formula  system  theory  remark  result
melt-quenched amorphous AlN  substitutional scandium on the aluminum site (Sc$_{Al}$)  HSE06  this method failed its lab check in oxides; a learned potential made the glass; the carrier often lies away from the defect  CTL standard deviation across sites, (+1/0), relative to E$_{VBM}$ 0.20 eV; CTL standard deviation across sites, (0/-1), relative to E$_{VBM}$ 0.27 eV
melt-quenched amorphous Si$_{3}$N$_{4}$  copper interstitial defect (Cu$_{i}$)  HSE06  this method failed its lab check in oxides; a learned potential made the glass  CTL standard deviation across sites, (+1/0), relative to E$_{VBM}$ 0.44 eV; CTL standard deviation across sites, (0/-1), relative to E$_{VBM}$ 0.37 eV; CTL standard deviation across sites, (+1/-1), relative to E$_{VBM}$ 0.40 eV